Calculated properties

* Zn8Hf (#139): optB86b-vdW theoretical E_gap 0.00 eV